Task: estimate the harmonic transition-state theory on RPBE//rev-vdW-DF2 result for the elementary step star-C4(ads) → CCC(ads) + C(ads) on the Si termination of TaSi2(10-12) (star-C4: three bare carbon atoms around a fourth) (remark: the surface itself rearranges).
Answer: log10 of the forward rate constant in s⁻¹ at 200 °C 4.2, log10 of the forward rate constant in s⁻¹ at 300 °C 5.8 and log10 of the forward rate constant in s⁻¹ at 400 °C 7.0

Task: estimate the harmonic transition-state theory on r2SCAN+rVV10//rev-vdW-DF2 result for CH2C(CH2)NH_ads → CH2C(CH2)N_ads + H_ads on aluminum-terminated theta-phase CuAl2(001) (remark: the same calculation in rev-vdW-DF2 missed its lab check on barriers; the surface itself rearranges).
Answer: log10 of the forward rate constant in s⁻¹ at 200 °C -2.8, log10 of the forward rate constant in s⁻¹ at 300 °C 0.0, log10 of the forward rate constant in s⁻¹ at 400 °C 2.0 and 300 °C reverse rate constant per site at unit coverages, log10(k/s⁻¹) 0.2